{"formula": "defect complex V_O + 2 H near the heterointerface of an amorphous Al2O3 film on amorphous SiO2", "case": "a-Al2O3 side of interface 1, d = 5.2 Å", "xc": "hybrid DFT (HSE06)", "remark": "one site in one model; not checked against measurements", "binding energy, positive = bound, referenced to 2 separate H interstitial atoms 2.1 Å into the amorphous Al2O3, at E_F = E_C(a-Al2O3) [eV]": -1.40}